First-principles data

Q: What does rev-vdW-DF2//r²SCAN+rVV10 give for the etch step (*Ge)(*GeH)(*Si)SiH + H2O(g) → (*GeH)(*Si)SiH(OH) + *GeH (H2O breaking the Si-Ge back bond) on Si0.5Ge0.5(100)-2×1 with one H saturating the dangling bond of each dimer atom (reactant geometry at Si: r(Si–H) = 1.49, r(Si–Si) = 2.36, r(Si–Ge) = 2.40 and 2.45 Å, scissile bond 2.40 Å, A_cell = 1.22 nm²) (remark: r2SCAN+rVV10 missed its lab check on barriers; one random arrangement of the alloy)?
A: The activation energy E_a with respect to the adsorbed reactant state is 1.32 eV, the E_TS (relative to separated reactants) is 1.10 eV, the reverse activation barrier is 0.95 eV and the effective activation energy E_a,eff (greatest rise from any state to any later state) is 1.32 eV.

Q: What does transition-state theory on r²SCAN+rVV10 give for tetrakis(tert-butoxo)hafnium adsorbed on a full inhibitor layer of bis(dimethylamino)dimethylsilane (bound by SiMe2(NMe2)2 + H* → SiC4H12N* + C2H7N; 1.7 per nm²) on amorphous HfO2 surface with an OH density of 6.7 nm⁻² (A = 1.19 nm² per cell) (remark: not checked against measurements; crowded by its periodic images; one patch of a glass that a learned potential made; with estimated vibrations)?
A: The Arrhenius activation energy for molecular desorption (250 °C) is 1.05 eV, the log10(A_des / s⁻¹) for molecular desorption at 250 °C is 20.8, the decadic logarithm of the molecular desorption rate constant in s⁻¹ at 150 °C is 8.3, the decadic logarithm of the molecular desorption rate constant in s⁻¹ at 250 °C is 10.7 and the decadic logarithm of the molecular desorption rate constant in s⁻¹ at 350 °C is 12.3.

Q: What does r²SCAN give for the tetragonal (P42/nmc) phase of Hf0.5Zr0.5O2 doped with Ga on 6.25% of cation sites, with 1.56% of the O sites vacant for charge compensation (in-plane lattice fixed to the polar phase's (001) plane at -3% biaxial strain, most stable orientation of this phase, one Hf15Zr15Ga2O63 special quasirandom structure) (remark: not checked against measurements; the tetragonal cell is distorted, and is tetragonal only on average)?
A: The average high-frequency dielectric constant ε_∞ is 4.78.

Q: What does r²SCAN+rVV10 give for the reaction [C5H14NSi]* + Hf(NMe2)4 → NMe2* + [C5H14NSi]Hf(NMe2)3* (Hf(NMe2)4 = tetrakis(dimethylamido)hafnium) at a full inhibitor layer of (dimethylamino)trimethylsilane (bound by SiMe3(NMe2) → SiC5H14N* + ½ H2; 2.0 per nm²) on bare Mo(110) (1.54 nm² cell)?
A: The shorter of the two reacting Hf-N distances at the TS is 2.36 Å, the d_long(Hf-N) of the reacting pairs at the TS is 3.29 Å and the transition-state N–Mo distance (reacting atoms) is 2.29 Å.

Q: What does r²SCAN give for an adatom of aluminum on the C2/m CuAl(20-1) surface with a top layer of both aluminum and copper (lowest-energy (1×1) reconstruction found, cell with β = 125°) (remark: not checked against measurements; this form of the face wouldn't be stable in equilibrium)?
A: The Vineyard prefactor for hopping along [0-10] is 2.6 THz and the magnitude of the imaginary mode frequency at the saddle point for the hop along [0-10] is 3.3 THz.

Task: estimate the r²SCAN result for monoclinic (P21/c) HfO2 with Ca on 3.12% of the cation sites and compensating vacancies on 1.56% of the O sites (clamped to the polar phase's (111) plane at +3% biaxial strain, in its own lowest orientation, one quasi-random Hf31CaO63 cell) (remark: not checked against measurements).
Answer: tr(ε^S)/3 (static, relative) 18.7, static ε^S_33 in the film frame, long axis at ~55° and twofold axis at ~55° to the film normal, normal within the obtuse monoclinic angle 19.2, average high-frequency dielectric constant ε_∞ 4.59, lowest principal static κ at fixed strain 15.2, ε_2^S (static, ε_1^S ≤ ε_2^S ≤ ε_3^S, principal values) 19.6 and greatest principal value of the static relative permittivity tensor at zero strain change 21.2

Q: What does one-shot HSE06 on r²SCAN+rVV10 orbitals and geometries give for an M-phase (P21/c) Hf0.5Zr0.5O2 (001) film with 6 layers of metal ions and vacuum on both sides (Hf planes alternating with Zr planes, HF coverage: 2 per 27 Å² cell on each face) (remark: this method missed its lab check; sensitive to the arrangement of H; the k-mesh can miss a band edge)?
A: The ionization energy (IE) from the bulk VBM to the higher of the two faces' vacuum levels is 8.73 eV and the ionization energy (IE) from the bulk VBM to the lower of the two faces' vacuum levels is 7.48 eV.

Q: What does PBEsol with a finer k-mesh on r²SCAN+rVV10 geometries give for a NiAl(001)/KNbO3(001)/NiAl(001) capacitor (P4mm film, Ni-terminated electrodes) under short-circuit boundary conditions (film: 17 cation layers, termination: KO, electrodes: NiAl (CsCl prototype) strained to the film, model: abrupt single-domain) (remark: the same calculation in HSE06 missed its lab check; a band edge is near the Fermi level in r2SCAN+rVV10, so carriers may spill into the film)?
A: The n-type Schottky barrier with polarisation pointing away from the interface is 0.65 eV, the electron injection barrier at the electrode to which the polarization points is -0.02 eV, the hole injection barrier at the electrode from which the polarization points away is 0.90 eV and the hole barrier Φ_h at the interface with positive bound polarization charge is 1.56 eV.

Q: What does PBEsol ΔSCF on r²SCAN geometries give for As on Si's site next to interstitial N in diamond cubic Si [Fd-3m] (charge 0, atom: Si with 3 Si at 2.35 to 2.37 Å and 1 As at 2.42 Å, 2.4 Å from the defect) (remark: such values missed their lab check; one k-point can split like atoms by about 0.3 eV; the frozen core may make Si's shifts 10 to 20% too large)?
A: The Si 2p core-level shift relative to the perfect crystal is 0.32 eV.

Q: What does harmonic transition-state theory on r²SCAN+rVV10//rev-vdW-DF2 give for the elementary step Cl2_ads → 2 Cl_ads at the Si-terminated CoSi2(111) surface (remark: the same calculation in rev-vdW-DF2 missed its lab check on barriers; no saddle, as the path falls straight to the products; a reactant or product has no intact minimum)?
A: The common logarithm of the rate constant of the back reaction in s⁻¹ per site, at 300 °C and unit coverages is -18.2.

Task: estimate the HSE result for iron incorporated on the silicon sublattice (Fe(Si)) in alpha-quartz SiO2 [P3_221] (charge -2, spin 2, about C2 symmetry, nucleus: Si with 4 O at 1.56 to 1.65 Å, 3.11 Å from the atom with the most spin, mean of 2 alike) (remark: the isotropic part lacks core polarization).
Answer: Si-29 contact hyperfine constant -4.19 MHz and ²⁹Si anisotropic hyperfine parameter b (with A∥ = a + 2b) -0.53 MHz

Q: What does RPBE on rescaled r²SCAN geometries give for an unsupported (100) film with a thickness of 0.75 nm, made of RuAl [Pm-3m] (5-atomic-layer slab, Al termination on both surfaces, ordered H overlayer adsorbed on the upper one at a coverage of 5.6 atoms/nm², 300 K, current ∥ [010]) (remark: not checked against measurements)?
A: The G_ball/W (ΔE_F = -0.2 eV) is 7.80 G₀/nm, the G_ball/W (ΔE_F = -0.1 eV) is 5.70 G₀/nm, the G_ball/W (ΔE_F = +0.1 eV) is 4.28 G₀/nm and the G_ball/W (ΔE_F = +0.2 eV) is 4.14 G₀/nm.

Q: What does r²SCAN give for an In atom (bonded to 5 O; 3.83 Å from the defect) at an O vacancy holding one H (charge +1; as H on metal; the missing O was bonded to 2 In and 2 Zn; nearest metals In at 2.1 Å, Zn at 2.2 Å, In at 2.5 Å, Zn at 2.7 Å and Zn at 2.7 Å) in amorphous indium-zinc oxide (1:3 In:Zn) (remark: such values missed their lab check, which had only other elements; a learned potential made the glass)?
A: The ¹¹⁵In nuclear quadrupole coupling constant (C_Q) is 215 MHz and the quadrupolar asymmetry parameter η_Q is 0.70.

Task: estimate the PBE0-D3(BJ)//ωB97X-D3(BJ) result for gaseous GeMe2(NH2) (name: amidodimethylgermanium) (remark: not checked against measurements).
Answer: vertical IE 7.01 eV, ionization energy (adiabatic) 5.95 eV, vertical electron affinity (VEA) 0.42 eV, electron affinity (adiabatic) 1.10 eV and vertical electron detachment energy of the anion 1.85 eV

Q: What does RPBE//rev-vdW-DF2 give for the reaction CHCHCCO* → CHCHC* + CO* on Ru(10-15)?
A: The intrinsic activation energy of the surface step, from the adsorbed reactant is 0.42 eV.

Q: What does HSE06//r²SCAN+rVV10 give for β-phase Si3N4(0001) with 6.0 NH2 and 6.0 NH per nm² and 0.7 HCl per nm² adsorbed on it (surface area of 1.50 nm² per cell)?
A: The vacuum level offset between the modified and unmodified surfaces (modified minus unmodified), referenced to the bulk-like region of the slab is 0.85 eV.

Q: What does rev-vdW-DF2 give for CHC(C)OH* → CHC(C)O* + H* on Ir(211) (remark: this method missed its lab check)?
A: The intrinsic activation energy of the surface step, from the adsorbed reactant is 0.71 eV.

Task: estimate the DD-PBE0 on HSE06 geometries result for interstitial carbon (C(i)) in zinc-blende SiC (3C polytype, charge +1, spin 1/2, about D2 symmetry, nucleus: C with 4 Si at 1.86 to 1.89 Å, 5.76 Å from the atom with the most spin, mean of 4 alike).
Answer: isotropic ¹³C hyperfine coupling constant 3.84 MHz, b(¹³C) (where A∥ = a + 2b) 0.41 MHz and site spin magnetisation (Voronoi-cell integration) 0.004 electrons

Task: estimate the ωB97M-V without VV10//ωB97X-D3(BJ) result for gaseous SiCl(SH) (name: chloro(sulfanyl)silicon) (remark: not checked against measurements).
Answer: mean electronic polarisability at zero frequency 9.97 Å³

Q: What does r²SCAN-D4//ωB97X-D3(BJ) give for the gas-phase dissociative ionization e⁻ + SiCl3(OSiMe3) → SiCl3⁺ + OSiMe3 + 2 e⁻ (remark: not checked against measurements)?
A: The 0 K thermochemical threshold energy is 13.52 eV.

Task: estimate the HSE result for H interstitial in low-density amorphous InGaZnO4 (4.75 g/cm³) (N = 168 atoms, sample 2) (remark: a learned potential made the glass; not checked against measurements; the RPA puts such levels lower in energy).
Answer: E_CBM − ε(+1/-1) for the lowest-energy site at each q (hydride only at q = -1) -0.67 eV and energy separation E_C − E_T for the +1/-1 transition between the lowest-energy sites of the two charge states -0.18 eV

Task: estimate the CCSD(T)//ωB97X-D3(BJ) result for MoCl5 + N2H4 → Mo(NH2NH)Cl4 + HCl (gas-phase protonolysis) (remark: the same calculation in ωB97M-V missed its lab check on transition metals' reaction enthalpies).
Answer: enthalpy of reaction at 298 K -63.2 kJ/mol

Task: estimate the r²SCAN-D4/SMD//B3LYP-D4 result for the aqueous cleavage of the Si-O bond of SiF3-OSi(OH)3 (a cluster model of SiO2) by HF with H3PO4 (3 further explicit waters, etchant at 1 mol/L, its parts already together, associative path) (remark: this method missed its lab check; in ωB97M-V/SMD it lies below a neighboring minimum, so is no barrier from that side).
Answer: ΔG(TS3, H transfer) vs. separated reactants at 25 °C 0.5 kJ/mol and ΔG(TS4) vs. separated reactants (H transfer, 25 °C) 16.9 kJ/mol

Q: What does LAK on r²SCAN geometries give for an O atom (bonded to 1 In, 1 Ga and 1 Zn; 3.90 Å from the defect) at interstitial H (charge +1; as a hydroxyl; nearest metals In at 2.6 Å, In at 2.8 Å, Ga at 2.8 Å, In at 2.9 Å and Ga at 3.1 Å) in a-InGaZnO (In:Ga:Zn = 2:1:1) (remark: such values missed their lab check; a learned potential made the glass)?
A: The C_Q(¹⁷O) is 4.83 MHz.

Task: estimate the ωB97M-V//ωB97X-D3(BJ) result for SiCl(CH3)3 + CH3OH → SiCl(CH3)2(OCH3) + CH4 (gas-phase protonolysis).
Answer: Eckart tunneling correction factor for the highest transition state at 100 °C 2.3, Eckart tunneling correction factor for the highest transition state at 200 °C 1.6, Eckart tunneling correction factor for the highest transition state at 300 °C 1.4 and Eckart tunneling correction factor for the highest transition state at 400 °C 1.3

Q: What does rev-vdW-DF2 give for an ordered monolayer of the thiol C10H5F17S (R-SH → RS* + H*, R = 1H,1H,2H,2H-perfluorodecyl, H* on a surface anion) on clean TiO2 anatase (101) (grafting density 2.58 molecules/nm², 1 per simulation cell) (remark: not checked against measurements; protons moved, so the layer isn't quite the equation's product)?
A: The monolayer formation energy per molecule from the uncoated substrate and the vapor (negative values favorable) is -1.51 eV and the reaction energy per unit area relative to the uncoated surface and gas-phase molecules (negative = favorable) is -3.9 eV/nm².

Task: estimate the r²SCAN+rVV10 result for a 2-atom In cluster on bare NiSi(010), in the setting Pnma, whose b is the shortest axis (lowest-energy structure lying parallel to the surface) (remark: the thin slab distorts; the surface is metastable, as it has a lower form).
Answer: d_min(In-In) in the cluster 3.38 Å, shortest adsorbate–Ni(surface) distance 2.58 Å, Q_Bader of the cluster 0.77 e, sum of the Hirshfeld spin moments of the cluster atoms 0.0 μB and adhesion energy relative to the free cluster frozen in its supported geometry (positive = bound) 5.49 eV

Q: What does optB88-vdW//rev-vdW-DF2 give for the Ti(CH2)_ads → Ti_ads + CH2_ads step on the N/Ti-terminated TiN(100) surface (remark: the same calculation in rev-vdW-DF2 missed its lab check)?
A: The intrinsic activation energy of the surface step, from the adsorbed reactant is 1.88 eV.

Task: estimate the HSE06 + transition-state theory with a kT/h prefactor result for near-interfacial V_O in an amorphous Al2O3/InGaZn4O7 bilayer, both layers amorphous (2.6 Å into the amorphous InGaZn4O7 from interface 2, total charge +1, reaction: H in the O vacancy → the vacancy + H on a nearby anion) (remark: one path at one site in one model; the products have a lower arrangement; not checked against measurements).
Answer: base-10 logarithm of the reverse rate constant (s⁻¹) including zero-point energy at 125 °C 9.2 and base-10 logarithm of the reverse rate constant (s⁻¹) including zero-point energy at 400 °C 11.0

Q: What does LAK give for Li2Pd [P6/mmm] (remark: not checked against measurements; the lattice has imaginary phonons at 295 K in one or more functionals)?
A: The Fermi surface area (both spin channels included) is 24.4 Å⁻², the average Fermi velocity is 9.63 ×10⁵ m/s and the DOS at E_F is 0.228 states/(eV atom).

Q: What does r²SCAN+rVV10 give for initially bare Pt(111), after adsorbing 3.7 O per nm² (0.80 nm² cell) (remark: r2SCAN+rVV10's magnetism here may be an artefact; this method missed its lab check on level shifts)?
A: The WF is 5.97 eV and the Δφ vs. the unmodified surface is 0.18 eV.

Task: estimate the ωB97M-V/C-PCM//B3LYP-D4 result for the aqueous cleavage of the Si-O bond of Si(C3H7)(OH)2-OSiH3 (a cluster model of a low-k film or a silane's monolayer) by F⁻ (3 additional explicit H₂O, etchant at 1 mol L⁻¹, associative reaction path) (remark: this method missed its lab check).
Answer: G(reactant complex) − G(separated reactants) at 25 °C 16.7 kJ/mol, ΔG of TS1 for Si-F bond formation at 25 °C with respect to the separate reactants 56.8 kJ/mol, Gibbs free energy of the intermediate (adduct) relative to the separated reactants at 25 °C 40.7 kJ/mol, ΔG of TS2 vs. separated reactants (Si–O cleavage, 25 °C) 62.8 kJ/mol and product-complex free energy at 25 °C, referenced to the free reactants 30.5 kJ/mol